{"formula": "Ta at the Σ7 (111) twist grain boundary in fcc Cu", "case": "most stable site, one solute atom per 1.16 nm²", "xc": "r²SCAN", "nearest Cu neighbour distance from the Ta solute [Å]": 2.43, "Bader charge of solute Ta [e]": 1.23, "tantalum solute atomic volume from Voronoi analysis [Å3]": 13.2}